Formula	Symmetry	Method	Result	measured
La2Cu4Zn3Ga	P-4m2	r²SCAN	energy width ΔE of the hyperbolic window 0.00 eV; mean interband ε″ (800–2500 nm) 52	-
triclinic C6H5NO5S	P-1, no. 2	r2SCAN+rVV10	carbon 2p occupation number per atom 2.6; mean energy of the filled carbon 2p states measured from the valence band edge -5.00 eV; hydrogen 1s occupation number per atom 0.6; mean energy of the filled hydrogen 1s states measured from the valence band edge -6.30 eV; oxygen 2p occupation number per atom 4.8; mean energy of the filled oxygen 2p states measured from the valence band edge -2.78 eV	-
orthorhombic Rb2CaCuCl5	Cmc21, no. 36	r2SCAN+rVV10	mean Rb Bader volume 26.6 Å^3; mean Ca Bader volume 13.1 Å^3; mean Cu Bader volume 15.5 Å^3; mean Cl Bader volume 32.8 Å^3	-
monoclinic Li3ZrCl7	Cm, no. 8	r2SCAN+rVV10	mean Li Bader volume 3.6 Å^3; mean Zr Bader volume 11.7 Å^3; mean Cl Bader volume 34.2 Å^3	-
monoclinic BaSr8Au4	C2/m, no. 12	r²SCAN	Ba 5d projected DOS at the Fermi level (states/eV per Ba atom) 1.27; Sr 4d projected DOS at the Fermi level (states/eV per Sr atom) 0.56; Au 5d projected DOS at the Fermi level (states/eV per Au atom) 0.021	-
Ag3InF8	P1	r²SCAN	E_form -1.72 eV/atom	-
monoclinic C23H19N3S2	C2, no. 5	r2SCAN+rVV10 shifted to the HSE06 gap	E_onset (direct absorption, α = 1/μm) 3.62 eV; theoretical absorption onset relative to the band gap 0.15 eV; E_onset (direct absorption, α = 10/μm) 3.78 eV; direct contribution to the absorption coefficient at 589 nm 0.00 per μm; limiting efficiency of a 0.5-micrometre-thick solar cell based on the direct absorption spectrum 0.8 %	-
LaY2Au3	P4/mmm	r²SCAN	mean La Bader volume 23.1 Å^3; mean Y Bader volume 15.5 Å^3; mean Au Bader volume 30.4 Å^3	-
orthorhombic Hf2NiN	Cmcm, no. 63	r²SCAN	resistivity–mean free path product along the worst axis 16.9 ×10⁻¹⁶ Ω m²	-
tetragonal CaOsSi	P4/nmm, no. 129	r²SCAN	density of states at the Fermi level 0.38 per eV per atom	-
rhombohedral ZnMn4O8	R-3m, no. 166	HSE	theoretical minimum direct band gap 1.30 eV	-
orthorhombic Ca4PdZn3	Pmm2, no. 25	r²SCAN	E_form -0.39 eV/atom	-
Ta4Sn	C2/m	r²SCAN	interband ε2 at 0.5 eV 69; interband ε2 at 0.75 eV 60; interband ε2 at 1 eV 42; interband ε2 at 1.25 eV 36; interband ε2 at 1.5 eV 31; interband ε2 at 2 eV 27	-
orthorhombic YPtZn	Pnma, no. 62	r²SCAN	intensity reflection coefficient at 450 nm 48 %; intensity reflection coefficient at 550 nm 50 %; intensity reflection coefficient at 633 nm 55 %; intensity reflection coefficient at 650 nm 56 %	-
monoclinic magnesium germanium nitride (MgGeN2)	Cm, no. 8	r²SCAN	C46 35.5 GPa	-
monoclinic Sc2HfZr6	C2/m, no. 12	r²SCAN	Vzz at the Sc nucleus -1.48 ×10²¹ V/m²; η of the EFG at Sc 0.53; abs(CQ) for Sc 7.89 MHz; highest-frequency Sc NQR line 1.64 MHz; Vzz at the Hf nucleus 15.7 ×10²¹ V/m²; η of the EFG at Hf 0.25	-
VFe3Si4	R3	r²SCAN	nearest-neighbour Fe–Si distance 2.26 Å; nearest-neighbour V–Si distance 2.38 Å	-
Rh2VGe	Cmcm	r²SCAN	highest spin moment in any atom-centred sphere 1.44 μ_B	-
orthorhombic Fe3Pt	Pmmm, no. 47	r²SCAN	d(log moment)/d(log volume) 0.42; bulk modulus B 189 GPa	-
morinite (NaCa2Al2(PO4)2(OH)F4·2H2O)	-	r²SCAN	energy above hull (E_hull) 0.0 meV/atom; cohesive energy of the solid 5.10 eV/atom; density 2.99 g cm⁻³	density = 2.962 g/cm³ (morinite)
trigonal Tl2GeAs2S6	P-3, no. 147	r2SCAN+rVV10	thallium 6s occupation number per atom 1.9; mean energy of the filled thallium 6s states measured from the valence band edge -3.99 eV; thallium 6p occupation number per atom 0.9; germanium 4s occupation number per atom 1.3; mean energy of the filled germanium 4s states measured from the valence band edge -9.30 eV; germanium 4p occupation number per atom 2.2	-
La3Pd4As4	Immm	r²SCAN	arsenic 4s occupation number per atom 1.5; normalized first moment of the occupied As 4s projected density of states about EF -11.53 eV; arsenic 4p occupation number per atom 3.6; normalized first moment of the occupied As 4p projected density of states about EF -3.61 eV	-
monoclinic YRh8P2	C2/m, no. 12	r²SCAN	bulk modulus B 219 GPa	-
Ba2AlCrTe5	Cmc21	r2SCAN+rVV10	C11 73.7 GPa; C12 19.0 GPa; C13 25.8 GPa; C22 42.3 GPa; C23 26.4 GPa; C33 47.8 GPa	-
orthorhombic Sr3Pd2Zn	Pnma, no. 62	r²SCAN	V/N 28.9 A^3/atom	-
orthorhombic NaGd2CuS4	Cmcm, no. 63	r²SCAN	effective mass of electrons 0.78 mₑ	-
tetragonal CsAtF	I4/mmm, no. 139	r2SCAN+rVV10 shifted to the HSE06 gap	theoretical absorption onset relative to the band gap 0.44 eV; E_onset (direct absorption, α = 10/μm) 4.19 eV; direct contribution to the absorption coefficient at 589 nm 0.00 per μm; limiting efficiency of a 0.5-micrometre-thick solar cell based on the direct absorption spectrum 7.0 %	-
La2H4Se	R-3m	r²SCAN	E_form -1.16 eV/atom	-
AgGaCr4S8	F-43m	r²SCAN	MFA critical temperature Tc 251 K; Curie–Weiss temperature 214 K; bandwidth of spin-wave excitations 61 meV; maximum spin wave speed c_max 2.4 km s⁻¹	-
HfFeCoSn	F-43m	r²SCAN	λ at the reflectance dip 670 nm; minimum reflectance of the dip 41 %	-
hexagonal Zr3Pd3Al2	P63/mcm, no. 193	r²SCAN	ε1 at 633 nm 2.7; absorptive part ε2 of the complex permittivity for 633 nm light 27	-
trigonal YMgCu2Ga2	P-3m1, no. 164	r²SCAN	V/N 17.4 A^3/atom	-